When zinc-blende GaSb (F-43m) (+2% biaxial strain in the (001) plane) is calculated with r²SCAN, the energy relative to the unstrained cell is 5.939 meV/atom and the mean in-plane stress, positive in tension is 1.733 GPa.

When a 2D form of GST124 (GeSb2Te4) (biaxial in-plane strain ε = -0.75%) is calculated with PBE, the energy relative to the unstrained cell is 1.063 meV/atom and the mean in-plane stress, positive in tension is -0.842 N/m.

We ran MACE-MPA-0 (machine-learned potential) on LaCeBr6 (P-6) (uniaxial strain ∥ [0001]: +1.5%) and found that its energy relative to the unstrained cell is 0.564 meV/atom and its uniaxial stress, positive in tension is 0.383 GPa.

We ran EAM (force field) on CoAgCu6 (P4/mmm) ((001) plane strained biaxially by -3%) and found that its energy relative to the unstrained cell is 8.106 meV/atom and its mean in-plane stress, positive in tension is -3.924 GPa.

We ran EAM (force field) on Co3Pd2Ni3 (Pm) ((001) plane strained biaxially by -2%) and found that its energy relative to the unstrained cell is 10.29 meV/atom and its mean in-plane stress, positive in tension is -7.205 GPa.

We ran r²SCAN on HfZrO4 (P-4m2) (+1.5% biaxial strain in the (001) plane) and found that its energy relative to the unstrained cell is 8.817 meV/atom and its mean in-plane stress, positive in tension is 8.656 GPa.

When Ti8Al4CN3 (P2/m) ((001) plane strained biaxially by +2%) is calculated with PBE, the energy relative to the unstrained cell is 9.887 meV/atom and the mean in-plane stress, positive in tension is 5.742 GPa.

We ran MACE-MPA-0 (machine-learned potential) on Ga5AlN2P4 (Cm) (-3% uniaxial strain along [010]) and found that its energy relative to the unstrained cell is 5.192 meV/atom and its uniaxial stress, positive in tension is -3.094 GPa.